1. O vacancy near the interface of SiO2 on Si0.75Ge0.25(001) strained to Si, 2.0 Å into the amorphous SiO2 from interface 1, total charge 0, reaction: Si-Si + H2O → Si-OH + H-Si: HSE06 (remark: one path at one site in one model; not checked against measurements) barrier for the forward reaction 1.08 eV, Ea,rev 2.19 eV, energy difference between final and initial states, E_f − Ei -1.11 eV